When the (111) surface of lanthanum yttrium oxide (La3YO6) (Ia-3) is calculated with HSE06, as a correction to r2SCAN, the ionisation energy (IE) of the most stable crystal face calculated with HSE06 is 5.95 eV and the electron affinity χ calculated with HSE06 is 1.40 eV.
We ran HSE06, as a correction to r2SCAN+rVV10 on the (10-10) surface of CuEr3SiS7 (P6_3) (remark: 4f levels left out) and found that its ionisation energy (IE) of the most stable crystal face calculated with HSE06 is 6.34 eV and its electron affinity χ calculated with HSE06 is 3.53 eV.
When the (10-11) surface of B6As (R-3m) is calculated with HSE06, as a correction to r2SCAN+rVV10 (remark: about 0.5 eV less on a face of like energy), the ionisation energy (IE) of the most stable crystal face calculated with HSE06 is 7.03 eV and the electron affinity χ calculated with HSE06 is 3.62 eV.
We ran HSE06, as a correction to r2SCAN+rVV10 on the (001) surface of mercury cadmium zinc sulfide (Hg2CdZnS4) (I-42m) and found that its ionisation energy (IE) of the most stable crystal face calculated with HSE06 is 6.03 eV and its electron affinity χ calculated with HSE06 is 4.57 eV.
When the (110) surface of potassium mercury tin selenide (K2HgSnSe4) (I-42m) is calculated with HSE06, as a correction to r2SCAN+rVV10 (remark: about 2.2 eV more on a face of like energy), the ionisation energy (IE) of the most stable crystal face calculated with HSE06 is 4.06 eV and the electron affinity χ calculated with HSE06 is 1.55 eV.
When the (01-120) surface of Cd5SeS4 (R3m) is calculated with HSE06, as a correction to r2SCAN+rVV10, the ionisation energy (IE) of the most stable crystal face calculated with HSE06 is 6.23 eV and the electron affinity χ calculated with HSE06 is 4.46 eV.
We ran HSE06, as a correction to r2SCAN+rVV10 on the (011) surface of lanthanum gallium telluride (LaGaTe2) (P2_1/m) (remark: about 1.2 eV more on a face of like energy) and found that its ionisation energy (IE) of the most stable crystal face calculated with HSE06 is 4.59 eV and its electron affinity χ calculated with HSE06 is 3.17 eV.
When the (110) surface of Sc3Si6N11 (P4bm) is calculated with HSE06, as a correction to r2SCAN+rVV10 (remark: a learned potential puts a cut that couldn't be used 0.21 J/m² lower; the crystal distorts in a learned potential), the ionisation energy (IE) of the most stable crystal face calculated with HSE06 is 4.72 eV and the electron affinity χ calculated with HSE06 is 1.03 eV.